Crystal & Space group & Theory & Result \\
\hline
Sc$_{8}$NiZn$_{2}$ & C2/m & r2SCAN & V$_{zz}$(Ni) -3.09 ×10²¹ V/m²; EFG asymmetry parameter η at the Ni site 0.31; abs(C$_{Q}$) for Ni 12.1 MHz; Ni NQR frequency ν$_{NQR}$ (highest line) 6.15 MHz; V$_{zz}$(Zn) -4.42 ×10²¹ V/m²; EFG asymmetry parameter η at the Zn site 0.40 \\
ZrAgInSn & Pmmm & r2SCAN & V$_{zz}$(In) 13.6 ×10²¹ V/m²; EFG asymmetry parameter η at the In site 0.77; abs(C$_{Q}$) for In 255 MHz; In NQR frequency ν$_{NQR}$ (highest line) 40.3 MHz; V$_{zz}$(Sn) 22.0 ×10²¹ V/m²; EFG asymmetry parameter η at the Sn site 0.28 \\